Simulation summary

We ran r²SCAN+rVV10 on a-Si₀.₉₃N₀.₀₇ (2.479 g/cm3) (remark: a learned potential made the glass; this method failed its lab check; its conductivities tend to be low) and found that its κ at room temperature in the Allen-Feldman model is 0.780 W m⁻¹ K⁻¹ and its thermal diffusivity at room temperature is 0.438 mm²/s.
When a-B₇₄N₂₆ (3.061 g/cm3) is calculated with r²SCAN+rVV10 (remark: a learned potential made the glass; the glass is under strong stress; this method failed its lab check; its conductivities tend to be low), the κ at room temperature in the Allen-Feldman model is 2.24 W m⁻¹ K⁻¹ and the thermal diffusivity at room temperature is 0.832 mm²/s.
When a-Al₀.₆₉Si₀.₃₁OxNy (N/(N+O) = 0.32) is calculated with r²SCAN+rVV10 (remark: a learned potential made the glass; this method failed its lab check; its conductivities tend to be low), the κ at room temperature in the Allen-Feldman model is 1.36 W m⁻¹ K⁻¹ and the thermal diffusivity at room temperature is 0.589 mm²/s.
We ran r²SCAN+rVV10 on a-In₀.₅₃Sn₀.₃₄Ga₀.₁₃O₁.₆₇ (remark: a learned potential made the glass; this method failed its lab check; its conductivities tend to be low) and found that its κ at room temperature in the Allen-Feldman model is 0.783 W m⁻¹ K⁻¹ and its thermal diffusivity at room temperature is 0.318 mm²/s.
When a-SiO₂-Al₂O₃-TiO₂ (25 mol% Al₂O₃ and 12.5 mol% TiO₂, balance SiO₂) is calculated with r²SCAN+rVV10 (remark: a learned potential made the glass; this method failed its lab check; its conductivities tend to be low), the κ at room temperature in the Allen-Feldman model is 1.02 W m⁻¹ K⁻¹ and the thermal diffusivity at room temperature is 0.502 mm²/s.
When a-Hf₀.₅Mg₀.₂₆Al₀.₂₄OxNy (N/(N+O) = 0.5) is calculated with r²SCAN+rVV10 (remark: a learned potential made the glass; this method failed its lab check; its conductivities tend to be low), the κ at room temperature in the Allen-Feldman model is 0.796 W m⁻¹ K⁻¹ and the thermal diffusivity at room temperature is 0.328 mm²/s.
When a-Ge₅₀Se₂₇Te₂₃ is calculated with r²SCAN+rVV10 (remark: a learned potential made the glass; this method failed its lab check; its conductivities tend to be low), the κ at room temperature in the Allen-Feldman model is 0.195 W m⁻¹ K⁻¹ and the thermal diffusivity at room temperature is 0.136 mm²/s.
We ran r²SCAN+rVV10 on amorphous In57Mg30Al13 oxide (remark: a learned potential made the glass; this method failed its lab check; its conductivities tend to be low) and found that its κ at room temperature in the Allen-Feldman model is 0.810 W m⁻¹ K⁻¹ and its thermal diffusivity at room temperature is 0.322 mm²/s.